First-principles data

crystal, space group, system, method, remark, result
ordered Mg0.5Cd0.5SiAs2, I-4, arsenic vacancy, DD-RSH-CAM, -, transition level ε(+3/+2) measured from the VBM 0.17 eV; transition level ε(+3/+2) measured down from the CBM 1.77 eV; transition level ε(+2/+1) measured from the VBM 0.24 eV; transition level ε(+2/+1) measured down from the CBM 1.70 eV; transition level ε(+1/0) measured from the VBM 0.79 eV; transition level ε(+1/0) measured down from the CBM 1.15 eV
W3Te2Se4, P-6m2, "Cr on W's site, site 1a at 0 0 0, in the growth that favours it most", r2SCAN+rVV10 with HSE06 band edges, further charges may be stable, formation energy ΔE_f with the Fermi level at the center of the bandgap 0.97 eV
Ti2SnO6, P-31m, nitrogen atom occupying an oxygen lattice site, r2SCAN with HSE06 band edges, -, emission FWHM at 300 K for hole capture in charge state -1 0.64 eV
Lu3Al5O12, Ia-3d, lutetium self-interstitial, r2SCAN with HSE06 band edges, further charges may be stable, transition level ε(+3/+2) measured from the VBM 4.85 eV; transition level ε(+3/+2) measured down from the CBM 1.79 eV; transition level ε(+2/+1) measured from the VBM 6.01 eV; transition level ε(+2/+1) measured down from the CBM 0.63 eV
HfO2, Pca21, "Si on O's site, site 4a at 0.13 0.43 0.36", r2SCAN with HSE06 band edges, further charges may be stable, ZPL (e⁻ capture at q = +3) 3.07 eV; reorganization energy for electron capture by the q = +3 defect 1.05 eV; average phonon energy ⟨ħω⟩ for electron trapping at a defect of charge +3 54 meV; lower limit on the Huang–Rhys factor for electron capture by a center of charge +3 19.3; classical barrier for nonradiative electron capture in the +3 charge state 0.98 eV; emission peak energy for radiative electron capture in charge state +3 2.03 eV
Ta2MoSeS5, Cm, -, r2SCAN+rVV10, -, energy of exfoliation 23.5 meV/Å^2; exfoliation energy E_exf 74 meV per atom; monolayer DOS at E_F 0.42 per eV per atom; vacuum potential jump across the isolated layer 0.14 eV; geometric thickness of one layer (without vdW radii) 3.27 Å
stannite Cu2MnSnSe4, I-42m, "(103) facet, Cu termination above Se and Sn, from the bulk band edges", r2SCAN, -, IP 5.24 eV
MnCoSi0.25Ge0.75, Pnma, statistically disordered mixed crystal, r2SCAN, -, average Mn–Si bond length 2.58 Å; average Mn–Ge bond length 2.61 Å; average Co–Si bond length 2.25 Å; average Co–Ge bond length 2.32 Å
rhombohedral SmOF, -, samarium self-interstitial, DD-RSH-CAM, 4f levels left out, transition level ε(+3/+2) measured from the VBM 4.90 eV; transition level ε(+3/+2) measured down from the CBM 3.09 eV; transition level ε(+2/+1) measured from the VBM 5.30 eV; transition level ε(+2/+1) measured down from the CBM 2.70 eV; transition level ε(+1/0) measured from the VBM 6.39 eV; transition level ε(+1/0) measured down from the CBM 1.61 eV
LaMgPd2Ge2, P-3m1, "(0001) facet, a half-occupied layer of La termination above Ge", r2SCAN, -, isotropic part of the surface stress tensor (positive for tension) 0.1 N/m
B8 BaO, -, oxygen vacancy, r2SCAN with HSE06 band edges, further charges may be stable, emission FWHM at 300 K for hole capture in charge state +1 0.45 eV
Li2CdSiO4, Pmn2_1, "(010) facet, Li2O2 termination above O, from the bulk band edges", r2SCAN, -, CBM depth below vacuum 2.86 eV